Calculated properties

compound, system, theory, remark, net spin moment (charge state +2) [μB]
O vacancy with added H and OH near the interface of nitrided SiO2 on the polar faces of 4H-SiC, "nitrided a-SiO2 on 4H-SiC(0001), Si face, interface 1, 0.9 Å into the SiO2", hybrid DFT (HSE06), one site in one model, 0.00